DFT results

Mn at the fcc Cu Σ27(115)[1-10] symmetric tilt grain boundary (Γ = 1/1.00 atoms/nm²) was studied in RPBE (remark: only its sign in r2SCAN was checked against measurements), where its Rice-Wang strengthening energy per solute atom (positive = strengthening, negative = embrittling), solute in its most stable site on either fracture surface equals 0.18 eV.
Co substituting for Ru at the metastable form of the coincidence interface of RuAl(110) with O-terminated α-quartz SiO2(0001) (interfacial solute density of one atom per 1.26 nm², 10:6 surface cells in coincidence at 0°, SiO2 side strained by 1.1% and -1%) was studied in r2SCAN (remark: this method missed its lab check; an idealized interface, with no sites tried inside the SiO2; the partner has distorted; the clean interface may be only metastable; the host has moments that may be an artifact; the interface was relaxed in a higher electronic state; the conductor would break within itself first; the fracture surfaces are metastable; the bare oxygen-rich face may have a lower form), where its Δ(2γ_int) per solute atom in the Rice-Wang model, solute on the RuAl fracture surface (negative = embrittling) equals 0.62 eV and its change in work of separation per unit area, solute on the RuAl fracture surface equals 0.08 J m⁻².